First-principles data

DFT-r2SCAN gives Zr on InP(110) an interface energy E_int of -2.78 J m-2.

r²SCAN+rVV10 predicts that β-Mn-type Mo3Al2C (110) grown on cubic AgCl (110) (remark: this method failed a lab check: work of separation) has a work of separation per unit area of 1.96 J m-2.

r²SCAN+rVV10 predicts that cubic La2Hf2O7 (110) grown on fcc Rh (110) (remark: this method missed its lab check) has an out-of-plane static dielectric constant of the film material (bulk value) of 24.9 and a bulk electronic dielectric constant of the film material normal to the interface of 4.33.

r²SCAN+rVV10 predicts that tetragonal K2PdCl4 (100) grown on rhombohedral Bi2Se3 (0001) has a work of separation per unit area of 0.17 J m-2, a minimum interfacial distance of 3.40 angstrom and an interfacial dipole of -0.61 eV.